Computed values

We ran HSE06 + SOC on holes in the valence band of K4P3 (potassium phosphide) (space group Cmcm) and found that its thermopower at 600 K for a doping level of 1e+20 cm⁻³ is 0 μV K⁻¹.
When electron carriers in SeO2 (selenium dioxide) (space group P4_2/mbc) is calculated with r2SCAN + SOC, the thermopower at 600 K for a doping level of 1e+18 cm⁻³ is -683 μV K⁻¹, the thermopower at 600 K for a doping level of 1e+19 cm⁻³ is -485 μV K⁻¹, the thermopower at 600 K for a doping level of 1e+20 cm⁻³ is -291 μV K⁻¹ and the thermopower at 600 K for a doping level of 1e+21 cm⁻³ is -125 μV K⁻¹.
When holes in the valence band of ZnS (zinc sulfide) (space group P3m1) is calculated with HSE06 + SOC, the thermopower at 600 K for a doping level of 1e+18 cm⁻³ is 665 μV K⁻¹, the thermopower at 600 K for a doping level of 1e+19 cm⁻³ is 467 μV K⁻¹, the thermopower at 600 K for a doping level of 1e+20 cm⁻³ is 276 μV K⁻¹ and the thermopower at 600 K for a doping level of 1e+21 cm⁻³ is 113 μV K⁻¹.
We ran HSE06 + SOC on holes in SrCa2Te3 (space group P-3m1) and found that its thermopower at 600 K for a doping level of 1e+21 cm⁻³ is 43 μV K⁻¹.
We ran HSE06 + SOC on holes in the valence band of strontium carbide-II (space group C2/c) and found that its thermopower at 600 K for a doping level of 1e+18 cm⁻³ is 837 μV K⁻¹, its thermopower at 600 K for a doping level of 1e+19 cm⁻³ is 639 μV K⁻¹, its thermopower at 600 K for a doping level of 1e+20 cm⁻³ is 441 μV K⁻¹ and its thermopower at 600 K for a doping level of 1e+21 cm⁻³ is 245 μV K⁻¹.
We ran HSE06 + SOC on holes in the valence band of CaAl12O19 (calcium hexaaluminate) (space group P6_3/mmc) and found that its thermopower at 600 K for a doping level of 1e+18 cm⁻³ is 622 μV K⁻¹, its thermopower at 600 K for a doping level of 1e+19 cm⁻³ is 424 μV K⁻¹, its thermopower at 600 K for a doping level of 1e+20 cm⁻³ is 226 μV K⁻¹ and its thermopower at 600 K for a doping level of 1e+21 cm⁻³ is 40 μV K⁻¹.
When holes in CaCu2O4 (space group I41/a) is calculated with HSE06 + SOC (remark: The holes are so heavy that they may hop rather than move in bands, which the calculation assumes), the thermopower at 600 K for a doping level of 1e+18 cm⁻³ is 867 μV K⁻¹, the thermopower at 600 K for a doping level of 1e+19 cm⁻³ is 668 μV K⁻¹, the thermopower at 600 K for a doping level of 1e+20 cm⁻³ is 470 μV K⁻¹ and the thermopower at 600 K for a doping level of 1e+21 cm⁻³ is 270 μV K⁻¹.
We ran HSE06 + SOC on electron carriers in 51R-silicon carbide and found that its thermopower at 600 K for a doping level of 1e+18 cm⁻³ is -612 μV K⁻¹, its thermopower at 600 K for a doping level of 1e+19 cm⁻³ is -415 μV K⁻¹, its thermopower at 600 K for a doping level of 1e+20 cm⁻³ is -223 μV K⁻¹ and its thermopower at 600 K for a doping level of 1e+21 cm⁻³ is -71 μV K⁻¹.